compound, symmetry, case, functional, result, experimental value
Nb₂O₅, P2₁/c, -, DFT-HSE06, theoretical VBM–CBM gap 3.29 eV, Nb2O5 (phase not stated): band gap = 3.4 eV (approximate)
Cs₄Zn₂SnGeTe₈, F222, -, DFT-HSE06, theoretical lowest direct bandgap 1.67 eV; bandgap calculated with spin–orbit coupling (SOC) 1.41 eV, -
BaZnI₄, P2₁/c, -, DFT-r2SCAN, net spin moment 0.00 μB per atom, -
YB₁₂, Fm3̄m, -, anisotropic Eliashberg theory in r2SCAN, Tc within anisotropic Migdal-Eliashberg theory at the r2SCAN level 0.0 K, superconducting temperature = 4.7 K
Zr₂WO₆, P4₂/nmc, -, r2SCAN+U, shear modulus G 121 GPa; Young's modulus of elasticity 306 GPa, -
CdGe₂Te₂Br₂, P3̄m1, "carriers: holes, per-atom: 0.05", DFT-r2SCAN, superconducting critical temperature Tc at a hole concentration of 0.05 per atom in r2SCAN 0.0 K; anisotropic Tc at a doping of 0.05 holes per atom (r2SCAN) 0.0 K; r2SCAN electron-phonon coupling constant λ at a doping of 0.05 holes per atom 0.18; r2SCAN ωln for hole doping of 0.05 per atom 7.7 meV, -
La₃Ti₂Ge₂Si₂N₁₁, Pba2, (1 1 1) surface, DFT-r2SCAN, γ_surf 1.58 J/m2, -
InTiNb₂O₆, P6₃/mcm, -, DFT-r2SCAN, "degree of current spin polarization (negative when minority-spin dominated) 0.00 %; ωp,min over all directions 0.50 eV; maximum directional plasma frequency ωp,max 2.76 eV; ρλ product 27.7 10⁻¹⁶ Ω m²; ρ0λ along the optimal transport axis 18.8 10⁻¹⁶ Ω m²; resistivity–mean free path product along the least favorable axis 547.0 10⁻¹⁶ Ω m²", -
Ta₄MoReN₄, Cmmm, -, DFT-r2SCAN, V/N 11.6 Å^3/atom, -
BaHfTe₃, Pnma, "gap: HSE06, wavelength: 248, thickness: 500", r2SCAN+rVV10 with independent particles and HSE06's gap, spread in the absorption edge across light polarizations 0.75 eV; abs. coeff. (248 nm) 91.07 per μm; theoretical maximum solar cell efficiency for a film 500 nm thick 6.8 %; high-frequency dielectric constant ε∞ in the independent-particle approximation 12.71, -
La3Mg2P2S2, R-3m, -, r2SCAN+rVV10, bulk modulus B 81 GPa, -
Ba₂HfNbO₆, Fm3̄m, -, r2SCAN+rVV10, bulk modulus B 183 GPa, -
NaGeH₃, Pnma, temperature: 300, "Boltzmann equation in PET-MAD, on a structure that the potential relaxed and DFT didn't", mean frequency-normalised phonon linewidth at room temperature from MLIP-based Boltzmann transport 20.20 %, -
TiNbB2, Amm2, (001) surface, DFT-r2SCAN, γ_surf 2.73 J/m2, -
MgCuSi, P63/mmc, -, DFT-r2SCAN, bulk modulus B 83 GPa, -
orthorhombic LaScO3, Pnma, -, DFT-r2SCAN, "r2SCAN-BTE κl ∥ a at room temperature 4.73 W m-1 K-1; lattice thermal cond. κ_latt ∥ b (T = 300 K, r2SCAN, Boltzmann eq.) 5.24 W m-1 K-1; κL along c at room temperature (r2SCAN-BTE) 5.54 W m-1 K-1; r2SCAN BTE mean free path Λ50 at 50% thermal conductivity accumulation at room temperature 72.4 nm; isotope-pure κph at room temperature, averaged over directions (BTE, r2SCAN) 5.18 W m-1 K-1; r2SCAN BTE 4ph share of heat-carrying phonon scattering at room temperature 7.0 %", -